Simulation summary

r2SCAN gives CuAsSe₂ [Pna2₁, #33] a formation energy from the elements of -0.1 eV atom⁻¹. In experiments on CuAsSe2 (phase not stated), the formation enthalpy is -73.8 kJ/mol (298 K, EMF).
r2SCAN gives Pd₉Pt₂Bi [P4/mmm, #123] a total magnetic moment per atom of 0.2 μ_B/atom.